Simulation summary

| Compound | Space group | Case | Theory | Remark | Result | experiment |
|---|---|---|---|---|---|---|
| orthorhombic Ba2SiO4 | Pnma | - | SevenNet-0 (machine-learned potential) | - | formation energy -3.02 eV atom⁻¹ | formation enthalpy -2287.8 kJ/mol, or -3.3874 eV/atom (298 K) |
| zircon-type hafnium silicate(110) slab | - | d_slab = 7.0 Å | PBE0@PBE | - | theoretical minimum direct band gap 6.853 eV | - |
| 3R-niobium diselenide | R3m, rhombohedral | two-dimensional crystal, layer count 1 | MS2 | - | average DOS within approximately ±0.2 eV of the Fermi level 0.865 states/eV per atom | - |
| SrCaPbSnO6 | Cm, monoclinic | - | PBE | doubtful: the cell and its end members may not have kept one structure | excess enthalpy over a mechanical mixture of C2/m Sr2PbSnO6 and C2/m Ca2PbSnO6 3.688 meV atom⁻¹ | - |
| VSnO4 | Cmmm | - | vdW-DF-C09 | - | magnetic moment per atom 0.17 μB/atom | - |
| TaWSe4 | - | two-dimensional crystal | PBE | - | work function Φ 5.29 eV | - |
| Ni2BiAsP2 | P2_1, monoclinic | - | PET-OMat-S (machine-learned potential) | - | bulk modulus B 106 GPa | - |
| Ga5AlN6 | Cm, monoclinic | - | SevenNet-l3i5 (machine-learned potential) | - | bulk modulus B 176 GPa | - |
| Al2NP | P3m1 | (11-20) surface, 10.5 Å film | PBEsol | - | ionization energy 5.04 eV | - |
| CoNiSi4 | R-3m | neutral Co interstitial, 24-atom cell, from the pure elements | PBE | doubtful: it includes the strain energy of another functional's geometry | formation enthalpy 0.39 eV | - |
| HfZrBr3Cl3 | P31m, trigonal | - | PBE+D3(BJ) | doubtful | average DOS within approximately ±0.4 eV of the Fermi level 0.306 states/eV per atom | - |
| MnS2 (manganese disulfide) | Pa-3, cubic | neutral manganese-site vacancy (VMn), 24-atom simulation cell, Mn-rich chemical potentials | SCAN | doubtful: it includes the strain energy of another functional's geometry | formation enthalpy 2.15 eV | - |
| NaNbSeS(11-20) slab | P-6m2, hexagonal | d_slab = 6.8 Å | LDA | - | surface energy per unit area 1.41 J m-2 | - |
| SrCa2Hg3 | P-3m1 | - | PBE | doubtful: it includes the strain energy of another functional's geometry | formation energy -0.52 eV atom⁻¹ | - |
| Sn2Si3 | R3m | P substituting for Si (site 4 of 6), 16.7% P | PBEsol | - | length of lattice vector a 4.154 Å; length of lattice vector c 50.60 Å; average distance from the dopant site to its 4 nearest neighbors 2.494 Å; ΔV/V (per-atom volumes) -0.141 % | - |
| ScAlO3 | R3c | (11-20) surface, 7.6 Å film | PBEsol | - | electron affinity 2.88 eV | - |
| Mg2CdO3(110) slab | I4/mmm, tetragonal | d_slab = 6.7 Å | PBEsol | - | electron affinity 3.21 eV | - |
| Mg3Au(0001) slab | P6_3/mmc, hexagonal | d_slab = 4.2 Å | PBEsol | - | average nearest-neighbor distance ⟨dNN⟩ 2.749 Å; slab thickness between the outermost nuclei 2.816 Å; shortest interatomic distance 2.682 Å | - |
| PdAu3 | - | film, in (111) orientation,, ~9 Å thick, outermost Au replaced by Cd | PBEsol | - | work function Φ 4.56 eV | - |
| In4Ga2P3As3 | Cm | neutral P-on-Ga antisite (next to 1 As and 3 P), 36-atom cell, from the pure elements | r2SCAN+D4 | doubtful: it includes the strain energy of another functional's geometry | formation enthalpy 2.61 eV | - |
| HfTi2N3 | P-3m1, trigonal | neutral nitrogen-site vacancy (VN) (next to 6 Ti), 24-atom supercell, elemental reference states | PBE | - | formation enthalpy 2.70 eV | - |
| Mg2BeCd2Te5 | R3m, rhombohedral | - | PBE | - | bulk modulus B 37 GPa | - |
| TiCu | P4/nmm, tetragonal | ε_biaxial = -1.5%, strain plane (001) | revPBE | - | average DOS within approximately ±0.4 eV of the Fermi level 0.561 states/eV per atom | - |
| GeSb | Fm-3m | (001) surface, 14.3 Å film | MS2 | - | theoretical electronic band gap 0.00 eV | - |
| Au6Cu(11-20) slab | R-3m, rhombohedral | d_slab = 5.8 Å | PBE | doubtful | average DOS within approximately ±0.2 eV of the Fermi level 0.292 states/eV per atom | - |
| GaAlN2 | Pmc2_1, orthorhombic | neutral aluminum-site vacancy (VAl), 32-atom supercell, elemental reference states | PET-OMat-S+D3(BJ) (machine-learned potential) | - | formation enthalpy 9.79 eV | - |
| NbVN2 | Pmm2, orthorhombic | - | TPSS | - | formation energy -1.10 eV atom⁻¹ | - |
| SiGe4C7 | Cm | - | LDA | - | theoretical electronic band gap 0.00 eV | - |
| In3P2Sb | I-4m2 | neutral Sb vacancy, 30-atom cell | PBEsol | - | avg. 1NN radial relaxation around the defect (+ outward, − inward) -0.487 Å; maximum host-atom displacement 0.593 Å | - |
| Li4GeO4 | Cmcm | V substituting for Ge, 1 in 4 | PBEsol | - | length of lattice vector a 7.822 Å; b-axis length 7.282 Å; length of lattice vector c 6.069 Å; average distance from the dopant site to its 4 nearest neighbors 1.796 Å; ΔV/V (per-atom volumes) 0.286 % | - |
| Hf2ZrS6 | C2/m, monoclinic | - | TPSS | doubtful | electron effective mass 0.57 m_0 | - |
| Mo | Im-3m | (110) surface, 11.2 Å film | r2SCAN+SOC | - | average DOS within approximately ±0.2 eV of the Fermi level 0.728 states/eV per atom | - |